1. O-site Bi in free-standing BiOCl single layer: dielectric-dependent range-separated hybrid r2SCAN (remark: such values missed their lab check) transition level above valence band (-1/-2) 4.52 eV, transition level below conduction band (-1/-2) 0.41 eV, transition level relative to the vacuum level (-1/-2) -4.29 eV
2. single BN sheet placed on a single polar sheet of CuInP2Se6, polar layer strained into a √7×√7 on 1×1 coincidence cell at 19° rotation, with both its copper side and its dipole facing BN: HSE06 on r2SCAN+rVV10 geometries (remark: not checked against measurements) calculated band gap 1.77 eV
3. wurtzite ZnO with Mg on 25% of the cation sites, with the dopants filling whole columns along c, stress-free, Zn36Mg12O48 cell, single domain: DFT-HSE06 (remark: not checked against measurements) elastic constant C11 210 GPa, elastic constant C12 116 GPa, elastic constant C13 101 GPa, elastic constant C33 204 GPa, elastic constant C44 46 GPa
4. Sn-doped SrTiO3 perovskite (3 Sn replacing Ti per 8 f.u.), single SQS, zero stress, space group P1, pseudocubic axes with a ≤ b ≤ c: DFT (LDA) (remark: not checked against measurements; functionals disagree on how polar it is; the cell is polar, so this may be a frozen ferroelectric's response; omits the quantum motion that keeps real SrTiO3 non-polar; includes local shifts around the defects) ionic polarization from formal charges 3.8 μC/cm²
5. an isolated pair of neutral Ne and Te atoms, lowest electronic state found, relative to the separate atoms: scalar-relativistic ωB97M-V (remark: not checked against measurements) interaction energy (0.2 Å apart) 9389.7 eV, interaction energy (0.25 Å apart) 5783.2 eV, interaction energy (0.3 Å apart) 3826.9 eV, interaction energy (0.35 Å apart) 2669.7 eV, interaction energy (0.4 Å apart) 1908.8 eV, interaction energy (0.45 Å apart) 1379.6 eV
6. second intermediate in the aqueous cleavage of the Si-O bond of Si(CH=CH2)(OH)2-OSiH3 (a cluster model of a low-k film or a silane's monolayer) by water (helped by H3PO4), 3 further explicit waters, etchant at 1 mol/L, associative path; at this point: adduct: ωB97M-V/SMD//B3LYP-D4 Si-O Wiberg bond order (bond to the leaving group) 0.47, intrinsic atomic orbital charge on the central Si 1.75 e, intrinsic atomic orbital charge on the leaving O -0.99 e
7. AlRh in Pm-3m, No. 221, freestanding 2.32-nm-thick (110)-oriented thin film, 11 ML, T = 300 K, I ∥ [001]: PBEsol on rescaled r2SCAN geometries (remark: not checked against measurements) ballistic conductance per width 15.4 G₀/nm, ballistic conductance per cross-sectional area 0.515 ×10¹⁵ S/m², ratio to the bulk's ballistic conductance per area 1.07, ratio to the bulk's conductivity (at the same constant relaxation time) 0.892
8. Si(100)-(2×1), with one H on each dimer atom, band of the umbrella of CH3 bonded to C (one mode per cell) at the reacting site after the step Si-H* + Si(nPr)Cl3 → Si-Si(nPr)Cl2* + HCl, 1.2 nm² cell: r2SCAN+rVV10 (remark: not checked against measurements; this method's intensities are noisy on Si and Ge, and weak ones by twofold or more; the product may have lower forms) infrared intensity (per cell, field normal to the surface) 3.9 km/mol
9. Si-H bond cleavage in Si(OSiH3)2(SiH3)-H (cluster model of Si native oxide) by aqueous HF2⁻, extra explicit waters: 3, etchant: 1 M, mechanism: associative, path: alternative to the lowest found: LC-ωPBE-D3(BJ)/SMD//B3LYP-D4 (remark: this method missed its lab check; rough, as a constrained structure stands in for a saddle) Gibbs energy barrier at 25 °C (largest rise from the reactants or any minimum reached first) 100.2 kJ/mol
10. Ge–O bond-breaking reaction in aqueous HF2⁻ etching of SiGe oxide, modeled by the Ge(OH)2F-OSiH3 cluster, extra explicit waters: 3, etchant: 1 M, mechanism: associative: LC-ωPBE-D3(BJ)/SMD//B3LYP-D4 (remark: this method missed its lab check) Gibbs energy of the reactant complex relative to the separated reactants (25 °C) 14.8 kJ/mol, Gibbs energy of the first transition state relative to the separated reactants (Ge-F forms, 25 °C) 22.1 kJ/mol, Gibbs energy of the first intermediate relative to the separated reactants (adduct, 25 °C) -7.2 kJ/mol, Gibbs energy of the second transition state relative to the separated reactants (Ge-F forms and H transfer, 25 °C) 26.4 kJ/mol, Gibbs energy of the second intermediate relative to the separated reactants (adduct, 25 °C) 10.9 kJ/mol, Gibbs energy of the third intermediate relative to the separated reactants (adduct, 25 °C) 1.5 kJ/mol
11. 2H-WS2 in P63/mmc, No. 194, Pb(W) defect: r2SCAN+rVV10 with HSE06 band edges lowest stable charge -2 e
12. interstitial H near the interface of nitrided SiO2 on 4H-SiC(11-20), 5.3 Å into the 4H-SiC from interface 2, bonded to 1 C + 1 Si at charge +1, bonded to 4 Si at charge -1: TASK (remark: one site in one model; a metastable level in HSE06; its depth differs with its charge; the same calculation in HSE06 missed its lab check) transition level above valence band of 4H-SiC (0/-1) 0.74 eV